Computed values

[r2SCAN+rVV10] clean (111) facet of bixbyite-structured In2O3, surface In atom (bonded to 5 O, and to F of the adsorbate; 0.8 Å below the adsorbate-free surface's top heavy atom; one of 2 alike) beside reacted F2 (split into 2 × F (on In)), surface concentration Γ = 0.56 nm⁻² (remark: other products may be lower): shortest In-O bond distance = 2.12 Å, maximum In–O bond length = 2.25 Å, bond length between surface In and adsorbate F = 2.38 Å